DFT results

GaCu$_{4}$Ni$_{15}$ [P4/mmm] was studied in PBE, where its cell volume per atom equals 11.1 Å3/atom.
Within vdW-DF-cx, Ge-II is found to have a computed energy band gap of 0.00 eV.
Within HSE06, Ta$_{4}$Li$_{2}$O$_{11}$ [R$\bar{3}$c] is found to have a computed energy band gap of 4.94 eV.
chalcopyrite ZnSiAs$_{2}$ [I$\bar{4}$2d] (ε$_{biax}$ = -1% in the (100) plane) was studied in mBJ, where its hole conductivity effective mass (directional harmonic mean) equals 0.238 m0.
Within optB88-vdW, Ti$_{2}$TaHf$_{3}$N$_{6}$ [C2/m] is found to have a DOS within ~0.4 eV of E$_{F}$ of 0.430 states/eV per atom.
VWC$_{2}$ [Pmm2] was studied in PET-MAD-S 1.6 (machine-learned potential), where its heat of formation equals -0.30 eV/atom.
Within r2SCAN, InScN$_{2}$ [R$\bar{3}$m] is found to have a total (electronic + ionic) dielectric constant of 40.2.
Within PET-OMat-S (machine-learned potential), AlGa$_{2}$In$_{2}$N$_{5}$ [R3m] ([11$\bar{2}$0] axis strained uniaxially by +2%) is found to have a strain energy per atom of 3.436 meV atom⁻¹ and a tension-positive uniaxial stress of 4.927 GPa.
Within PBE, YScN$_{2}$ [P2/m] (remark: doubtful: it includes the strain energy of another functional's geometry) is found to have a heat of formation of -1.76 eV/atom.
Sc2MgCdIn2O8 [Pm] was studied in PBE, where its CBM effective mass equals 0.35 m0.
MoAg$_{3}$ [Fm$\bar{3}$m] was studied in r2SCAN (remark: not the ground state; doubtful: the cell isn't fully relaxed), where its cell volume per atom equals 17.9 Å3/atom.
Within PBEsol, InGaAlP3 [Imm2] (+1% biaxial strain in the (001) plane) (remark: doubtful) is found to have a CBM effective mass of 0.16 m0.
cubic SrHfO3 [Pm-3m] (at 3 GPa) was studied in PBEsol, where its cell volume per atom equals 13.5 Å3/atom.
ScAlGa2N4 [R3m] (+0.8% biaxial strain in the (0001) plane) was studied in PBE, where its total (electronic + ionic) dielectric constant equals 61.6.
SnZr$_{2}$Pb$_{3}$O$_{9}$ [Pm] was studied in rSCAN, where its computed energy band gap equals 3.23 eV.
MoWSe$_{6}$ [Amm2] was studied in rev-vdW-DF2, where its heat of formation equals 0.00 eV/atom.
Within PBEsol, SnSi$_{4}$C$_{5}$ [I$\bar{4}$] is found to have a bulk modulus of 202 GPa.
Measurements on unstrained EuO (rock-salt, Fm-3m) find a saturation moment per atom of 3.4 μB. Within PBE+U, rock-salt EuO ([111] axis strained uniaxially by +0.5%) is found to have a magnetic moment of 3.50 Bohr magnetons per atom.
ZnCdHg2S2Te2 [P3m1] (+1% biaxial strain in the (0001) plane) was studied in LDA, where its length of lattice vector a equals 4.291 Å, its c lattice constant equals 27.71 Å, its volumetric mass density equals 6.750 g/cm³, its average nearest-neighbor distance ⟨d$_{NN}$⟩ equals 2.513 Å, its minimum first-shell distance around S equals 2.301 Å and its largest S–ligand distance in the first coordination shell equals 2.595 Å.
Within rSCAN, AlCuIrRu [P4mm] is found to have a cell volume per atom of 13.1 Å3/atom.
Zn$_{2}$Ag$_{2}$LaNa [Cm] was studied in PBEsol, where its computed energy band gap equals 0.00 eV.
Within PBE, MoAsBr [P$\bar{6}$m2] is found to have a DOS within ~0.2 eV of E$_{F}$ of 0.938 states/eV per atom.
Within MACE-MPA-0 (machine-learned potential), Li5HfNAs2 [P4/mmm] is found to have a cell volume per atom of 14.7 Å3/atom.
Within PBEsol, 15R-SiC (sheared by +1.5% between the [0001] and [11$\bar{2}$0] axes) is found to have an average nearest-neighbor distance ⟨d$_{NN}$⟩ of 1.882 Å, a minimum first-shell distance around Si of 1.881 Å and a largest Si–ligand distance in the first coordination shell of 1.895 Å.